Computed values

Ce3Tl (Pm-3m, cubic) ((001) in-plane biaxial strain of +3%, no out-of-plane cell relaxation) was studied in SevenNet-0 (machine-learned potential), where its energy relative to the unstrained cell equals 13.57 meV/atom and its mean in-plane stress, positive in tension equals 2.256 GPa. Within DFT-HSE06, TiZr2O6 (Immm, orthorhombic) is found to have a theoretical smallest direct gap of 3.329 eV. zinc-blende Si0.5Ge0.5 was studied in DFT-PBE, where its Poisson's ratio (Hill average) equals 0.194, its Vickers hardness (empirical estimate) equals 8.609 GPa, its longitudinal speed of sound in a polycrystal equals 6.292 km/s, its transverse speed of sound in a polycrystal equals 3.878 km/s and its elastic Debye temperature equals 454.2 K. Within r2SCAN+rVV10, Sn2SiC (R3m) (at 2 GPa) is found to have a change in volume of -2.703 %. Within DFT (LDA), ordered ZnS0.2Se0.8 (R3m, rhombohedral) is found to have a volume of 21.2 Å³ per atom. Within PET-OMat-S (machine-learned potential), VNbN2 (P-6m2, hexagonal) (under biaxial strain of +2% in the (11-20) plane) is found to have a volume of 10.1 Å³ per atom. Within DFT-r2SCAN, a freestanding sheet of ReSTe (remark: doubtful) is found to have a work function of 3.86 eV. Within MACE-MPA-0 (machine-learned potential), Nb2C (P-3m1) (-1% biaxial strain in the (0001) plane) (remark: without LO-TO splitting) is found to have a highest zone-center phonon of 566 cm⁻¹. KLaTi2O6 (Fm-3m, cubic) was studied in SevenNet-l3i5 (machine-learned potential), where its lowest optical phonon at the zone centre (negative if imaginary) equals -152.1 cm⁻¹. Within SevenNet-l3i5+D3(BJ) (machine-learned potential), Sc2GaAlO6 (P-6m2) is found to have a volume of 10.8 Å³ per atom. Within PBE+D3(BJ), ordered Al0.5In0.5CuO2 (P-3m1, trigonal) is found to have a lowest optical phonon at the zone centre (negative if imaginary) of 37.77 cm⁻¹. Within rVV10, SrSiP2 (P3m1) is found to have a mean Fermi velocity of 1.948 10⁵ m/s.